DFT results

crystal & space group & functional & result & lab value \\
\hline
Al₅As₄Ga₂Sb₃ & R3m & DFT-PBEsol & isotropic shear modulus μ (Hill approximation) 33.63 GPa; modulus of elasticity (Hill average) 85.33 GPa; C11 110.7 GPa; C12 40.01 GPa; C13 32.40 GPa; C33 122.5 GPa & - \\
B1 strontia & - & DFT (LDA) & isotropic shear modulus μ (Hill approximation) 64.24 GPa; modulus of elasticity (Hill average) 160.1 GPa; C11 210.3 GPa; C12 52.31 GPa; C44 55.93 GPa & shear modulus 58.72 GPa (rock salt, single crystal, 300 K, Hill average from single-crystal constants, ultrasonic pulse), Young's modulus 143 GPa (cubic, 293 K, polycrystal average from single-crystal data), C11 175.47 GPa (rock salt, 298 K), C12 45 GPa (NaCl type, single crystal, 298 K, adiabatic), C44 55.87 GPa (rock salt, 298 K) \\
Ga₅LaNi & P4/mmm & MACE-MPA-0 (machine-learned potential) & isotropic shear modulus μ (Hill approximation) 47.03 GPa; modulus of elasticity (Hill average) 115.7 GPa; C11 144.3 GPa; C12 33.58 GPa; C13 37.33 GPa; C33 138.8 GPa & - \\
GaRh₆Sn & Cmmm & MACE-MPA-0 (machine-learned potential) & isotropic shear modulus μ (Hill approximation) 78.54 GPa; modulus of elasticity (Hill average) 211.7 GPa; Γ-point frequency of the computational cell's topmost phonon branch 228.8 cm-1; formation energy referenced to the I4/mmm phases of Rh₃Sn and Rh₃Ga 13.54 meV/atom; Voigt-Reuss-Hill Poisson ratio ν_VRH 0.348; longitudinal sound velocity vl (polycrystalline) 5.444 km s⁻¹ & - \\
CoAlRuCu & I4/mmm & PET-OMat-S (machine-learned potential) & isotropic shear modulus μ (Hill approximation) 54.56 GPa; modulus of elasticity (Hill average) 146.6 GPa; Γ-point frequency of the computational cell's topmost phonon branch 334.1 cm-1; Voigt-Reuss-Hill Poisson ratio ν_VRH 0.344 & - \\
Al₂B₃P₄Sb & R3m & PET-OMAD-S (machine-learned potential) & isotropic shear modulus μ (Hill approximation) 61.65 GPa; modulus of elasticity (Hill average) 155.0 GPa; C11 187.8 GPa; C12 61.20 GPa; C13 55.06 GPa; C33 245.1 GPa & - \\
AgHfZn4 & P6/mmm & PET-OMAD-S (machine-learned potential) & isotropic shear modulus μ (Hill approximation) 43.86 GPa; modulus of elasticity (Hill average) 115.3 GPa; C11 191.5 GPa; C12 66.68 GPa; C13 62.73 GPa; C33 169.8 GPa & - \\
ordered Si₀.₅Ge₀.₅ & P-3m1 & PET-OMAD-S (machine-learned potential) & isotropic shear modulus μ (Hill approximation) 46.63 GPa; modulus of elasticity (Hill average) 116.2 GPa; energy difference ΔE with respect to the zincblende phase 6.01 meV/atom; Voigt-Reuss-Hill Poisson ratio ν_VRH 0.246; estimated Vickers hardness (empirical correlation) 7.042 GPa; longitudinal sound velocity vl (polycrystalline) 5.928 km s⁻¹ & - \\